Calculated properties

When a Cu_Mg center in rock-salt magnesium oxide is calculated with hybrid DFT (HSE06), the shortest Cu–O separation, defect charge +1 is 2.03 Å, the magnitude of the Cu displacement from its lattice site for defect charge +1 is 0.00 Å, the shortest Cu–O separation, defect charge 0 is 2.06 Å and the magnitude of the Cu displacement from its lattice site for defect charge 0 is 0.00 Å.
We ran hybrid DFT (HSE06) on a Cu_i center in rutile titanium dioxide [P4_2/mnm] and found that its shortest Cu–O separation, defect charge +3 is 1.85 Å, its shortest Cu–O separation, defect charge +2 is 1.83 Å, its shortest Cu–O separation, defect charge +1 is 1.94 Å and its shortest Cu–O separation, defect charge 0 is 1.93 Å.